## Ag2HgGeS4 (Pc, monoclinic)
r2SCAN results
formation energy from the elements: -0.30 eV/atom

## K2GdBr5(011) slab (Pnma, orthorhombic)
r2SCAN results
surface formation energy: 0.16 J m-2

## Sn2W8Se13S16 (P-1, triclinic)
r2SCAN+rVV10 results
magnetic moment: 0.00 Bohr magnetons per atom

## Lu2Ge2O7 (Pnma)
HSE06 results
calculated bandgap energy: 5.40 eV

## Y3RuO7(110) slab (C2221, orthorhombic)
r2SCAN results
remark: may be polar
surface formation energy: 1.28 J m-2

## lead-tin yellow type I (Pb2SnO4) (P42/mbc, tetragonal)
r2SCAN results
Eb (hydrogenic donor): 34.4 meV
effective Bohr radius of a hydrogenic donor: 16.3 Å
static relative permittivity εr screening a point charge: 12.8

## Ti5Au4C4 (R-3m, rhombohedral)
r2SCAN results
formation energy from the elements: -0.72 eV/atom

## TaCu2Si2 (P-3m1, trigonal)
r2SCAN results
bulk modulus B0: 151 GPa

## B6AsP5 (P3m1, trigonal), H interstitial (H_i)
r2SCAN, against HSE06's band edges results
EC − ED: 1.08 eV
acceptor charge transition level referenced to the VBM: 0.59 eV
distance of the deepest charge transition level from the closer band edge: 0.59 eV
defect formation energy of interstitial hydrogen in the +1 charge state for EF at the top of the valence band: 2.84 eV

## Na8SrZnW2N8 (C2, monoclinic)
HSE06 results
magnetic moment: 0.00 Bohr magnetons per atom

## SrGe2O5 (Cmce, orthorhombic)
HSE06 results
calculated Eg (direct): 4.16 eV
ρ: 5.66 g/cm3

## NdLuO3(100) slab (Pnma, orthorhombic)
r2SCAN results
remark: about 0.4 eV more on a face of like energy; 4f levels left out
EA (semi-local DFT): 0.67 eV
semilocal ionization energy: 5.70 eV

## RbPt3In5Ga (Pmmn, orthorhombic)
r2SCAN results
ρ: 8.78 g/cm3
energy relative to competing phases: 55 meV per atom
E_coh: 3.76 eV/atom
DOS at the Fermi level: 0.37 per eV per atom

## WIr8Tl (Cmmm, orthorhombic)
r2SCAN results
formation energy from the elements: -0.05 eV/atom

## Cs5Mo4AsO16 (P-1)
r2SCAN results
average volume per atom: 20.2 Å^3/atom

## CsAlO(TeO3) (Cmc21)
r2SCAN results
bulk modulus B0: 25 GPa

## cubic tricopper nitride, element: H
the filling of voids (r2SCAN) results
moles of H atoms taken up per mole of host formula units: 2

## Si6B15N14 (P-3, trigonal)
r2SCAN results
magnetic moment: 0.00 Bohr magnetons per atom

## Zn(N3)2 (P21/c)
r2SCAN+rVV10 results
formation energy from the elements: 0.35 eV/atom
measured: Zn(N3)2 (phase not stated): formation enthalpy 52 kcal/mol (298.15 K)

## TiGe2O6 (Pbcn), (210) surface
r2SCAN results
surface formation energy: 1.29 J m-2

## Ba3ZnO (I4/mcm, tetragonal)
r2SCAN results
calculated bandgap energy: 0.00 eV

## Ti5Fe2Ru8Sn2Si3(101) slab (C2/m, monoclinic), no spin
r2SCAN+rVV10 results
surface formation energy: 2.78 J m-2

## LiHf3N4(0001) slab (R-3m, rhombohedral)
r2SCAN results
surface formation energy: 0.84 J m-2

## V4Os (I4/m, tetragonal)
r2SCAN results
average energy of a set of vacancies: 3.45 eV

## In2TeS4 (I4/m), (121) surface
r2SCAN+rVV10 results
surface formation energy: 0.47 J m-2

## KGaHf2O6 (Cmcm, orthorhombic)
r2SCAN+rVV10 results
bulk modulus B0: 71 GPa

## Mg5Bi2Te2 (I-42d, tetragonal)
HSE06 results
calculated bandgap energy: 1.59 eV

## kukharenkoite-(La) (Ba2La(CO3)3F)
r2SCAN results
bulk modulus B0: 71 GPa

## Rb2VSe3(110) slab (C2/m, monoclinic)
r2SCAN+rVV10 results
remark: perhaps lowered by a distortion
surface formation energy: 0.26 J m-2

## Nb11WB12 (Pm), interstitial O
r2SCAN results
relaxation volume of one O interstitial: 9.5 Å^3

## Sc3Al2 (P42/mnm)
PBEsol results
ρ: 3.04 g/cm3
energy relative to competing phases: 49 meV per atom
DOS at the Fermi level: 1.08 per eV per atom

## Ti27S52 (C2, monoclinic)
r2SCAN+rVV10 results
average volume per atom: 19.8 Å^3/atom